Computed values

Q: What does PBE give for corundum-type In2O3?
A: The heat of formation is -1.56 eV atom⁻¹.
When In2O3 (R-3c) is measured, the formation enthalpy is -925.92 kJ/mol (α, 298 K).

Task: estimate the SevenNet-0 (machine-learned potential) result for TaW2Mo (P2/m).
Answer: heat of formation -0.20 eV atom⁻¹

Task: estimate the PBE result for Ni4PtCoFe4 (Pm).
Answer: heat of formation -0.05 eV atom⁻¹

Q: What does r2SCAN give for In2PSb (P4/mmm)?
A: The heat of formation is 0.03 eV atom⁻¹.

Q: What does PBEsol give for Ni8CO (P4/mmm)?
A: The heat of formation is 0.05 eV atom⁻¹.

Q: What does SevenNet-l3i5 (machine-learned potential) give for AlB4N4P (Cm) (remark: doubtful: it includes the strain energy of another functional's geometry)?
A: The heat of formation is -0.72 eV atom⁻¹.

Task: estimate the PET-OMat-S (machine-learned potential) result for NiSi (P63/mmc) (wurtzite-type initial configuration).
Answer: heat of formation -0.04 eV atom⁻¹
Experiment gives NiSi (Pnma) a formation enthalpy of -85.9 kJ/mol.

Task: estimate the AM05 result for CuFe2LiO6 (R32) (remark: not the ground state).
Answer: heat of formation -1.11 eV atom⁻¹